Simulation summary

Pm-3m Mg3NF3(100) on P63/mmc MoTe2(0001) / r²SCAN+rVV10 with HSE06 band edges / valence offset (film less substrate) -1.20 eV / conduction offset (film less substrate) 3.07 eV
orthorhombic InSbS3 (001)/monoclinic hexaindium heptasulfide (001) / r²SCAN+rVV10 with HSE06 band edges / valence offset (film less substrate) -1.77 eV / conduction offset (film less substrate) -0.319 eV
cubic rubidium iodide (100)/cubic silicon (100), fit 3 / r²SCAN+rVV10 with HSE06 band edges / valence offset (film less substrate) -3.12 eV / conduction offset (film less substrate) 0.368 eV
rhombohedral thallium bismuth telluride (10-14)/tetragonal CdZnTe2 (100) [zincblende (110)] / r²SCAN+rVV10 with HSE06 band edges / valence offset (film less substrate) 0.0834 eV / conduction offset (film less substrate) -1.25 eV
cubic barium fluoride (111)/hexagonal SrCuAs (11-20), fit 2 / r²SCAN+rVV10 with HSE06 band edges / valence offset (film less substrate) -6.78 eV / conduction offset (film less substrate) 1.53 eV
R-3m Bi2Se3(0001) on P21/c NdCuS2(001) / r²SCAN+rVV10 with HSE06 band edges (remark: 4f levels left out) / valence offset (film less substrate) 0.296 eV / conduction offset (film less substrate) -1.55 eV
P3121 GeO2(01-11) on C2/m HgCdO2(11-1), fit 2 / r²SCAN+rVV10 with HSE06 band edges / valence offset (film less substrate) -3.10 eV / conduction offset (film less substrate) 0.482 eV
R-3c IrF3(01-12) on Pnna SnWO4(010) / r²SCAN+rVV10 with HSE06 band edges / valence offset (film less substrate) 0.174 eV / conduction offset (film less substrate) 1.63 eV
cubic K2Pt (111)/hexagonal Al5C3N (0001) / r²SCAN+rVV10 with HSE06 band edges / valence offset (film less substrate) 0.564 eV / conduction offset (film less substrate) 0.0875 eV
rhombohedral thallium bismuth sulfide (10-14)/cubic strontium sulfide (100) / r²SCAN+rVV10 with HSE06 band edges / valence offset (film less substrate) 1.56 eV / conduction offset (film less substrate) -1.46 eV
R-3m NaScO2(0001) on F-43m GaAs(110) / r²SCAN+rVV10 with HSE06 band edges / valence offset (film less substrate) 0.352 eV / conduction offset (film less substrate) 4.83 eV
orthorhombic ScAlN2 (110) [wurtzite (10-10)]/tetragonal lanthanum fluorosulfide (101), fit 3 / r²SCAN+rVV10 with HSE06 band edges / valence offset (film less substrate) 0.659 eV / conduction offset (film less substrate) 2.52 eV
cubic bismuth stannate (110)/tetragonal InGaAs2 (100) [zincblende (110)] / r²SCAN+rVV10 with HSE06 band edges / valence offset (film less substrate) -1.45 eV / conduction offset (film less substrate) 1.50 eV
orthorhombic Si2CN4 (100)/tetragonal zinc diphosphide (001) / r²SCAN+rVV10 with HSE06 band edges / valence offset (film less substrate) -1.41 eV / conduction offset (film less substrate) 2.24 eV
R-3 ZnPtF6(01-12) on F-43m SiC(110) / r²SCAN+rVV10 with HSE06 band edges / valence offset (film less substrate) -1.48 eV / conduction offset (film less substrate) 0.566 eV
P4/nmm AgLaOS(001) on P31c Si3N4(10-10) / r²SCAN+rVV10 with HSE06 band edges / valence offset (film less substrate) 0.593 eV / conduction offset (film less substrate) -3.16 eV